First-principles data

SevenNet-0 (machine-learned potential) run on (010) NbTiZrN3 surface (C2/c, no. 15), 4.7-Å-thick slab finished: surface energy σ = 2.2 J/m2
LDA run on (100) Cu2SrSiS4 surface (I-42m, no. 121), 15.3-Å-thick slab (remark: doubtful: it includes the strain energy of another functional's geometry) finished: surface energy σ = 0.7 J/m2